Q: What does r²SCAN give for tetragonal Ni6SnSe2 (space group I4mm)?
A: The unit cell dimension a is 3.665 Å, the c-axis length is 18.56 Å, the mass density is 8.373 g cm⁻³, the mean NN distance is 2.394 Å and the min. internuclear distance is 2.278 Å.

Task: estimate the r²SCAN result for orthorhombic Fr2PdAs (space group Amm2).
Answer: unit cell dimension a 7.107 Å, length of lattice vector b 11.47 Å, c-axis length 7.619 Å, mass density 6.709 g cm⁻³, mean NN distance 3.029 Å and mean bond length at the As site for 2-fold coordination 2.392 Å

Q: What does r²SCAN give for monoclinic Ag7HgAl4 (space group C2/m) (dopants far apart)?
A: The unit cell dimension a is 10.06 Å, the c-axis length is 7.703 Å and the d_min(Hg–Hg) is 5.033 Å.

Task: estimate the r²SCAN result for tetragonal Lu2Au2In (space group P4/mbm).
Answer: unit cell dimension a 7.758 Å, c-axis length 3.680 Å, mass density 12.88 g cm⁻³, mean NN distance 2.903 Å and min. internuclear distance 2.858 Å

Q: What does r²SCAN give for Au2SnBi (space group P-6m2)?
A: The unit cell dimension a is 4.490 Å, the c-axis length is 5.613 Å, the mass density is 12.23 g cm⁻³, the mean NN distance is 2.847 Å and the min. internuclear distance is 2.747 Å.

Task: estimate the r²SCAN result for CaTiSb2 (space group R3m).
Answer: unit cell dimension a 4.100 Å, c-axis length 22.02 Å, mass density 5.150 g cm⁻³, mean NN distance 2.903 Å and min. internuclear distance 2.803 Å

Q: What does r²SCAN give for CrAu6In (space group P4/mmm) (remark: not the ground state)?
A: The unit cell dimension a is 4.154 Å and the c-axis length is 8.233 Å.

Q: What does r²SCAN give for substitutional Ni on the Zn site (site 1 of 2) in monoclinic Mg3Cd2Zn2O7 (space group Cm) (1/6 substitution)?
A: The unit cell dimension a is 10.95 Å, the length of lattice vector b is 3.296 Å, the c-axis length is 10.08 Å, the average bond length at the dopant site (4 nearest neighbors) is 1.971 Å and the change in average atomic volume is -0.115 %.

Q: What does GGA-PBEsol give for tetragonal PrCu2Sn2 (space group P4/nmm)?
A: The unit cell dimension a is 4.389 Å, the c-axis length is 10.58 Å, the mass density is 8.236 g cm⁻³, the mean NN distance is 2.705 Å and the min. internuclear distance is 2.498 Å.
When it is measured, a = 4.435, c = 10.469 Å (CaBe2Ge2 type).

Q: What does r²SCAN give for substitutional P on the S site (site 1 of 3) in a sheet of ordered ZrS1.5Se0.5 (1/18 substitution)?
A: The unit cell dimension a is 3.709 Å, the length of lattice vector b is 6.428 Å, the out-of-plane distance between the outermost atoms is 3.135 Å, the average bond length at the dopant site (3 nearest neighbors) is 2.546 Å and the areal strain based on area per atom is -0.570 %.

Q: What does r²SCAN give for Rb2PdSSe (space group Imm2)?
A: The unit cell dimension a is 3.725 Å, the length of lattice vector b is 10.01 Å and the c-axis length is 7.520 Å.

Q: What does r²SCAN give for Hf substituting for Y in perovskite YGaO3 (space group Pnma) (25% Hf)?
A: The unit cell dimension a is 5.613 Å, the length of lattice vector b is 7.630 Å, the c-axis length is 5.199 Å, the average bond length at the dopant site (8 nearest neighbors) is 2.304 Å and the change in average atomic volume is 1.426 %.

Q: What does r²SCAN give for substitutional Bi on the Te site (next to 2 Ac, 3 Na and 1 Sb) in monoclinic Na2AcSbTe4 (space group P2/m) (1/16 substitution)?
A: The unit cell dimension a is 7.968 Å, the c-axis length is 8.003 Å and the average bond length at the dopant site (6 nearest neighbors) is 3.327 Å.

Q: What does r²SCAN give for hexagonal Ru2B3 (space group P63/mmc)?
A: The unit cell dimension a is 2.909 Å and the c-axis length is 12.76 Å.
As measured, it has a = 2.905, c = 12.81 Å (hexagonal).

Task: estimate the r²SCAN result for orthorhombic TaWMo (space group Fmm2).
Answer: unit cell dimension a 3.197 Å, length of lattice vector b 4.573 Å, c-axis length 13.50 Å, mass density 15.50 g cm⁻³, mean NN distance 2.730 Å and min. internuclear distance 2.703 Å

Task: estimate the r²SCAN result for substitutional Sb on the Bi site in cubic Pd3Bi2S2 (space group I213) (1/8 substitution).
Answer: unit cell dimension a 8.376 Å, average bond length at the dopant site (3 nearest neighbors) 2.699 Å and change in average atomic volume -0.543 %